We ran DFT (r2SCAN) on La2AgAuZn4 (Amm2) (remark: metallic, and in good metals electrons carry most of the heat) and found that its bulk over shear modulus is 3.15, its longitudinal sound speed is 3.55 km/s, its transverse sound speed is 1.68 km/s, its mean sound speed is 1.89 km/s, its Debye temperature is 205 K and its minimum lattice thermal conductivity is 0.51 W/(m K).
When Ca5In4Ge (P4/mmm) is calculated with DFT (r2SCAN) (remark: metallic, and in good metals electrons carry most of the heat), the bulk over shear modulus is 1.81, the longitudinal sound speed is 3.93 km/s, the transverse sound speed is 2.22 km/s, the mean sound speed is 2.47 km/s, the Debye temperature is 244 K and the minimum lattice thermal conductivity is 0.51 W/(m K).